Simulation summary

Task: estimate the PBEsol result for ZrC12 (zirconium carbide) (No. 225) (lattice parameters set to ZrB12 values).
Answer: near-Fermi-level density of states (DOS, window half-width ≈ 0.4 eV) 0.507 states/eV per atom

Task: estimate the GFN1-xTB (tight binding) result for NbSe2 (niobium selenide) (No. 194).
Answer: near-Fermi-level density of states (DOS, window half-width ≈ 0.4 eV) 0.998 states/eV per atom

Q: What does r²SCAN give for the Ta-Co compound TaCo (No. 51)?
A: The near-Fermi-level density of states (DOS, window half-width ≈ 0.4 eV) is 0.995 states/eV per atom.

Q: What does OFR2 give for NbMoC2 (niobium molybdenum carbide) (No. 187)?
A: The near-Fermi-level density of states (DOS, window half-width ≈ 0.4 eV) is 0.529 states/eV per atom.

Q: What does rev-vdW-DF2 give for S5 Te3 V2 W2 (No. 6) ((100) biaxial strain, ε = -2.25%)?
A: The near-Fermi-level density of states (DOS, window half-width ≈ 0.4 eV) is 0.576 states/eV per atom, the E(ε) − E(0) is 7.291 meV atom⁻¹ and the ⟨σ∥⟩ (tension positive) is -2.542 GPa.

Task: estimate the GAM result for Hf4Co2NiPt (Pmm2).
Answer: near-Fermi-level density of states (DOS, window half-width ≈ 0.4 eV) 0.755 states/eV per atom

Task: estimate the LDA result for the Li-Zr-Ir-Sn compound LiZrIrSn (No. 215).
Answer: near-Fermi-level density of states (DOS, window half-width ≈ 0.4 eV) 0.528 states/eV per atom

Task: estimate the PBEsol result for ZrMoSi (Pnma) (-0.75% biaxial strain in the (001) plane).
Answer: near-Fermi-level density of states (DOS, window half-width ≈ 0.4 eV) 0.472 states/eV per atom, E(ε) − E(0) 2.365 meV atom⁻¹ and ⟨σ∥⟩ (tension positive) -2.939 GPa

Task: estimate the PBEsol result for Cr1 O6 Sb2 (No. 136).
Answer: near-Fermi-level density of states (DOS, window half-width ≈ 0.4 eV) 0.221 states/eV per atom, spin polarization near the Fermi level -19.87 % and maximum spin magnetic moment on a single atom 2.613 Bohr magnetons

Task: estimate the r²SCAN result for Hf6MnAsP (P-6) (spins alternating (0001) planes).
Answer: near-Fermi-level density of states (DOS, window half-width ≈ 0.4 eV) 0.718 states/eV per atom

Q: What does vdW-DF3-opt2 give for Y3Co4As4 (yttrium cobalt arsenide) (No. 71)?
A: The near-Fermi-level density of states (DOS, window half-width ≈ 0.4 eV) is 0.729 states/eV per atom.

Task: estimate the PBEsol result for MnFe3Ni12 (P4/mmm) (+0.5% uniaxial strain along [110]).
Answer: near-Fermi-level density of states (DOS, window half-width ≈ 0.4 eV) 0.842 states/eV per atom, spin polarization near the Fermi level -38.54 %, maximum spin magnetic moment on a single atom 3.223 Bohr magnetons, E(ε) − E(0) 0.236 meV atom⁻¹ and uniaxial tensile stress (negative in compression) 1.453 GPa

Q: What does r²SCAN give for the Y-Sc-Zn-Al compound Y2ScZn6Al6 (No. 69) ([001] axis strained uniaxially by -2.4%)?
A: The near-Fermi-level density of states (DOS, window half-width ≈ 0.4 eV) is 0.252 states/eV per atom, the E(ε) − E(0) is 5.339 meV atom⁻¹ and the uniaxial tensile stress (negative in compression) is -4.116 GPa.

Q: What does GFN1-xTB (tight binding) give for ZrTi5S8 (Cmmm) (+1.5% uniaxial strain along [001])?
A: The near-Fermi-level density of states (DOS, window half-width ≈ 0.4 eV) is 2.969 states/eV per atom.

Task: estimate the TASK result for NbCu3Al8 (C222) (at 12 GPa).
Answer: near-Fermi-level density of states (DOS, window half-width ≈ 0.4 eV) 0.257 states/eV per atom

Task: estimate the N12 result for the Ba-Ga-Al compound Ba5Ga5Al (No. 187).
Answer: near-Fermi-level density of states (DOS, window half-width ≈ 0.4 eV) 0.627 states/eV per atom